Computed values

According to ωB97X-D3(BJ), the transition state of the gas-phase protolysis Ti(N(CH3)2)4 + (CH3)3CNH2 → Ti((CH3)3CNH)(N(CH3)2)3 + HN(CH3)2 (via the spin-singlet route) has a length of the breaking Ti–N bond of 2.18 Å, a MBO of the breaking Ti–N bond of 0.55, a length of the breaking H–N bond of 1.32 Å, a MBO of the breaking H–N bond of 0.41, a d(Ti–N) of the forming bond of 2.21 Å and a Ti–N Mayer bond order (forming bond) of 0.54.
At the RPBE on r²SCAN geometries level, vacancy-mediated Ru diffusion in AlMo3 in No. 223 (at a Mo lattice site with a paired Mo vacancy, rich limits bounded by the pure elements or by spontaneously forming vacancies, no competing compounds included) (remark: the same calculation in r2SCAN missed its lab check; an upper bound; diffusion in real samples may be far faster) shows an activation energy for diffusion including vacancy formation in the molybdenum-rich limit of 5.86 eV and an activation energy for diffusion including vacancy formation in the aluminum-rich limit of 5.55 eV.
According to DFT-r2SCAN, Si on As's site next to a vacancy of As in zinc-blende GaAs in F-43m (net spin 0 μB at charge +2 and 1 μB at charge +1) (remark: one charge is never the lowest (negative U); such values missed their lab check) has a spectral width of the emission at T = 0 K (e⁻ capture, initial q = +2) of 0.11 eV.
At the r²SCAN on r²SCAN+rVV10 geometries level, an O atom (in Cl2MoO2; bonded to Mo, and to Si of the surface) of reacted MoO2Cl2 (turned into BrCl2MoO2 (with Br from the slab, on Si)) on silicon (100) surface in the 2×1 reconstruction with one bromine atom bonded to each dimer atom (adsorbed at an areal density of 0.85/nm²) (remark: other products may be lower) shows a ground-state Bader charge of O of -1.29 e.
At the DFT-PBEsol level, the (110) twin boundary in monoclinic HfO2 with Al substituted on a Hf site (defect charge -1, 1 atom per 1.15 nm² of GB plane) (remark: not checked against measurements; no finite-size charge correction) shows an impurity segregation energy at the most favourable site with respect to a substitutional lattice site in bulk HfO2 (negative = exothermic) of -0.40 eV.
At the DFT-r2SCAN level, S at the Σ9 (114)[1-10] symmetric tilt grain boundary in fcc Ir (interstitial solute, N/A = 0.8 nm⁻²) (remark: a lower structure may exist) shows a minimum S-Ir internuclear distance of 2.24 Å, a Bader charge qB of the S impurity of -0.27 e and an expansion normal to the boundary relative to the clean boundary of 0.10 Å.
According to a mean-field microkinetic model on r²SCAN+rVV10//rev-vdW-DF2 (worse than guessing on published processes), Pt thermal ALD on Pt(111) with PtF6 as the precursor and B2H6 as the co-reactant (doses: 10 Pa for 2 s then 100 Pa for 10 s, with 5 s purges) (remark: this model missed its lab check; depends on steps whose barriers are unknown; saturation is unsure, as dense layers rebuild the surface; self-limited growth) has a net Pt GPC at 300 °C of 9.6 atoms/nm² and a net Pt GPC at 400 °C of 12 atoms/nm².
At the transition-state theory with Eckart tunneling on PBE0-D3(BJ)//ωB97X-D3(BJ) level, the gas-phase insertion SiF4 + GeH2 → GeH2FSiF3 (remark: the same calculation in ωB97M-V missed its lab check on rates; may be far slower at low pressure) shows a log10 of the high-pressure-limit rate constant (cm³ molecule⁻¹ s⁻¹) at 100 °C of -17.8, a log10 of the high-pressure-limit rate constant (cm³ molecule⁻¹ s⁻¹) at 200 °C of -16.8, a log10 of the high-pressure-limit rate constant (cm³ molecule⁻¹ s⁻¹) at 300 °C of -16.0 and a log10 of the high-pressure-limit rate constant (cm³ molecule⁻¹ s⁻¹) at 400 °C of -15.5.
At the DFT-r2SCAN level, an In atom (bonded to 6 O; 3.72 Å from the defect) at interstitial H (charge -1; as H on metal; nearest metals In at 1.9 Å, In at 2.0 Å, Zn at 2.9 Å, In at 3.1 Å and In at 3.1 Å) in amorphous In-Zn oxide (In:Zn = 2:1) (remark: not checked against measurements; a learned potential made the glass; usually not the lowest form at this charge; without the cell's charged background, about 0.2 eV higher per unit of positive charge; with the core hole its sign may differ) shows an initial-state chemical shift of the In 1s binding energy from its mean in the defect-free film of 0.05 eV and an initial-state In 1s core-level binding energy shift relative to the same atom in the defect-free structure of 0.11 eV.
According to HSE06-D3(BJ) on r²SCAN+rVV10 geometries, a single SnSe2 sheet on a polar monolayer Al2Se3 substrate of the α-In2Se3 structure type ((1×1) on (1×1), polar sheet strained to be commensurate, its out-of-plane polarisation away from the SnSe2 stacked on its six-fold coordinated side) (remark: not checked against measurements) has an electrostatic potential step ΔV (upper minus lower vacuum) of -1.939 V.
At the RPBE on rescaled PBEsol geometries level, a self-supporting film (orientation (0001), thickness 1.19 nm) of cobalt (Co) in No. 194 (6 atomic planes, ordered array of 9.6 O adatoms per nm² on the upper surface, at 300 K, current flow in the [11-20] direction) (remark: not checked against measurements) shows a ballistic conductance per unit width at E − EF = -0.2 eV of 12.6 G₀/nm, a ballistic conductance per unit width at E − EF = -0.1 eV of 12.2 G₀/nm, a ballistic conductance per unit width at E − EF = +0.1 eV of 12.7 G₀/nm and a ballistic conductance per unit width at E − EF = +0.2 eV of 13.5 G₀/nm.
At the r²SCAN+rVV10 level, a ferroelectric Pca2_1 Hf0.5Zr0.5O2(001) film sandwiched between Ir(111) electrodes under short-circuit conditions (8 cation planes in the ordered alloy film, lattice mismatch taken up by straining the fcc iridium, sharp-interface monodomain model, polarization relative to the cubic fluorite parent) (remark: the same calculation in HSE06 missed its lab check; the electrode is strained by up to 6.7%) shows a p-type Schottky barrier with polarisation pointing towards the interface of 1.43 eV.
At the optB86b-vdW level, a bilayer of boron phosphide on MoSSe (S-Mo-Se from the bottom) in AbA Cb stacking (sites lettered from the bottom, anions in capitals, strained to a common lattice) (remark: not checked against measurements) shows a potential step ΔV (upper minus lower vacuum) of 940.6 mV, an in-plane rigid-layer mode frequency of 28.3 cm-1 and a wavenumber of the rigid-layer breathing mode of 57.0 cm-1.
According to HISS, a Ge dangling bond (backed by two Si and one Ge) with added O near the interface of SiO2 on relaxed Si0.5Ge0.5(001) (0.9 Å into the Si0.5Ge0.5 from interface 1) (remark: one site in one model; shallow levels aren't counted; a lower structure may be missing; the passivant also bonds to other atoms; its rebonding leaves an atom further out short of a bond) has a q(EF = E_VBM), Si0.5Ge0.5 of 1 e and a stable charge q at the Si0.5Ge0.5 conduction-band edge Fermi level position of -1 e.
At the DFT-r2SCAN level, Ga on Zr's site next to interstitial F in monoclinic ZrO2 in P21/c (charge -2, on the O site with 3 Zr at 2.05 to 2.16 Å, atom: F with 3 Zr at 2.17 to 2.46 Å, 7 O at 2.38 to 2.80 Å and 1 Ga at 2.69 Å, part of the defect) shows a ground-state Bader charge of F of -0.80 e.
According to DFT-r2SCAN, an O atom (bonded to 3 In and 1 Zn; 3.85 Å from the defect) at interstitial H (charge -1; as a hydroxyl; nearest metals Zn at 2.5 Å, In at 2.5 Å, Zn at 2.6 Å, In at 2.7 Å and Zn at 2.7 Å) in amorphous oxide of In and Zn in the atomic ratio 1:3 (remark: such values missed their lab check; a learned potential made the glass; it may ionize in a larger cell; metals trap two of the electrons, and in HSE06 such forms are almost never as stable as charge +1) has a ¹⁷O QCC (C_Q) of -1.69 MHz and an EFG tensor asymmetry of 0.24.
According to r²SCAN+rVV10, cation-deficient wurtzite Zn0.67Mg0.33O with 4.17% of cation sites vacant to compensate Al on 8.33% of cation sites (fully relaxed, one Zn26Mg16Al4O48 SQS, lowest unconstrained polarization switching pathway found for 48 f.u.) (remark: not checked against measurements) has an energy barrier for polarization reversal of 21.1 meV per formula unit.
According to PBEsol on rescaled r²SCAN geometries, a self-supporting film (orientation (100), thickness 0.21 nm) of dimolybdenum nitride (Mo2N) in No. 141 (1 monolayer, 300 K, transport along [010]) (remark: not checked against measurements) has a ballistic conductance per unit width at E − EF = -0.2 eV of 5.38 G₀/nm, a ballistic conductance per unit width at E − EF = -0.1 eV of 5.41 G₀/nm, a ballistic conductance per unit width at E − EF = +0.1 eV of 3.29 G₀/nm and a ballistic conductance per unit width at E − EF = +0.2 eV of 2.78 G₀/nm.
According to DFT-r2SCAN, diffusion of the Pt(W)-V(W) complex in bcc tungsten (path: the lowest for long-range travel) has a migration energy of 1.93 eV.
According to DFT-PBEsol, a cluster of 4 silver atoms on the otherwise adsorbate-free (110) face of rutile TiO2 (adsorption only, no surface reaction) (remark: the same calculation in r2SCAN+rVV10 missed its lab check; depends on the slab's thickness) has a total energy difference, heaped or upright configuration minus flat-lying configuration of 0.02 eV.
At the RPBE level, Co 3-atom cluster supported on TiN(111) with a complete NH layer occupying the next layer of N sites (most stable cluster geometry obtained, surface reaction not included) (remark: the same calculation in r2SCAN+rVV10 missed its lab check; the intact adatom is only metastable; rests on an intact structure that is metastable against reacting with the surface; an idealized termination) shows an island binding energy per atom with respect to well-separated adatoms (> 0 if bound) of 0.68 eV.
According to rev-vdW-DF2, solid Fe(C6H4N)(C5H5) (C6H4N has SMILES [N-]=C=C1C=CC=C1) (crystalline molecular solid of P212121 symmetry, 4 formula units per primitive unit cell) has a calculated density of 1.650 g/cm³, a minimum lattice parameter, min(a, b, c) of 7.520 Å, a lattice constant along the cell axis of intermediate length of 10.263 Å, a longest unit-cell edge of 11.007 Å and a lowest optical phonon frequency at q = 0 of 39 cm-1.
According to r²SCAN+rVV10, the removal of one surface atom as CF4(g) on H-passivated 4H-SiC(000-1), one H per surface C, after H→F exchange of 6.1 atoms per nm² (0.98 nm² supercell) (remark: not checked against measurements; a rebuilt layer, which a real surface needn't reach; an upper bound; on the hexagonally stacked one of this polytype's two terraces) has an energy cost of removal at the easiest site found, with any ligands abstracted from the surface of 14.72 eV.
According to RPBE, S replacing Al at the coincidence interface of RuAl(110) with O-terminated α-quartz SiO2(0001) (one impurity atom per 1.26 nm², near-coincidence match of 10:6 surface cells, in-plane rotation 0°, misfit accommodated by straining SiO2 1.1% and -1%) (remark: the same calculation in r2SCAN missed its lab check; an idealized interface, with no sites tried inside the SiO2; the partner has distorted; the host has moments that may be an artifact; the interface was relaxed in a higher electronic state; the conductor would break within itself first; the fracture surfaces are metastable; the bare oxygen-rich face may have a lower form) has a change in ideal work of separation per segregant atom, Rice-Wang thermodynamic model, segregant on the RuAl fracture surface (negative if embrittling) of -0.98 eV.
At the detailed balance with unit sticking on RPBE//rev-vdW-DF2 level, CH3CCH adsorbed on Al-terminated NiAl(100) (remark: the same calculation in rev-vdW-DF2 missed its lab check on binding energies) shows a log10 of the rate constant for desorption in s⁻¹ at 200 °C of -4.8, a log10 of the rate constant for desorption in s⁻¹ at 300 °C of -0.9 and a log10 of the rate constant for desorption in s⁻¹ at 400 °C of 1.8.
According to harmonic transition-state theory on optB88-vdW//rev-vdW-DF2, AlH2(C5H5)(ads) → AlH(C5H5)(ads) + H(ads) on RuAl(110) with mixed Al/Ru termination (remark: the same calculation in rev-vdW-DF2 missed its lab check on barriers; an adsorbate's ring lies on the surface, and has nearly left its metal) has a log10(kf/s⁻¹) at 200 °C of 11.8, a log10(kf/s⁻¹) at 300 °C of 12.0 and a log10(kf/s⁻¹) at 400 °C of 12.2.
At the rev-vdW-DF2 level, an ordered monolayer of the phosphonic acid C18H39O3P (R-PO(OH)2 → RPO3* + H2, R = octadecyl) on clean nickel (111) surface (1-molecule cell, 4.81 molecules/nm²) (remark: not checked against measurements) shows a reaction energy per molecule relative to the uncoated surface and gas-phase molecules (negative = favorable) of -2.14 eV, a grafting energy per unit area from the vapour onto the ungrafted surface (negative = favourable) of -10.3 eV/nm² and a substrate work function before coating of 5.37 eV.
According to DFT-HSE06, a regular As-As bond with an added N atom near the Al2O3/As-terminated In0.5Ga0.5As(001) interface (interface 1 (Al2O3 on the upper As-terminated In0.5Ga0.5As(001) face), 1.2 Å into the In0.5Ga0.5As) (remark: one site in one model) has a total spin magnetization in charge state -1 of 0.00 Bohr magnetons, a closest-neighbor bond length of the N atom, to As, charge state -1 of 1.744 Å and an intrinsic atomic orbital charge, N atom, q = -1 of -1.01 e.
At the binary-encounter-Bethe (BEB) theory on Hartree-Fock orbitals with an ωB97M-V threshold level, gaseous SnF4(NCMe) (name: (acetonitrile)tetrafluorotin) (remark: this method missed its lab check; its ionization threshold is unsure) shows a maximum total electron-impact ionization cross section of 12.1 Å².
According to r²SCAN+rVV10, a Cl atom (bonded to Ta; Cl-Ta 2.25 Å) of intact adsorbed TaCl5 on clean, dimerized Si0.5Ge0.5(100) with p(2x2) dimer buckling (adsorbed at an areal density of 0.82/nm²) (remark: one random arrangement of the alloy; partly dissociated, with a bond stretched by over 18%) has a height above the topmost non-hydrogen atom of the adsorbate-free surface of 2.6 Å.
At the TASK on r²SCAN geometries level, substitutionally W-doped MgZnO2 (Pmc21), W_Mg on 3.12% of the Mg sites, 6.6×10²⁰ cm⁻³ (ordered alloy, periodic neutral dopants, undoped r2SCAN lattice parameters, site sym. m, w/o SOC) (remark: the same calculation in HSE06 missed its lab check; another form is close in energy, and other methods may prefer it) shows a calculated Eg(charged) − Eg(neutral) for the undoped host with as many extra electrons in jellium of -0.048 eV, an absorption-edge upshift ΔE (undoped host + jellium, same electron concentration n) of 0.652 eV, an optical mass m_opt with the donors replaced by host atoms and jellium at the same free-electron count of 0.456 m_e and an unscreened plasma energy ħω_p of the undoped host at the same electron density in jellium of 1.41 eV.
At the ωB97M-V/SMD//B3LYP-D4 with 12 explicit outer waters level, the complexation of [Sn(H2O)5]²⁺ by C10H12N2O8⁴⁻ in aqueous solution, forming [Sn(C10H12N2O8)]²⁻ and releasing 5 H2O (ligand, in any protonation state: ethylenediaminetetraacetate) (remark: this method missed its lab check; the method's mean absolute error on like measurements is 2.5 log units) shows a log10 of the association constant at 25 °C of 29.7 and a ΔG°_rxn(25 °C) of -169.3 kJ/mol.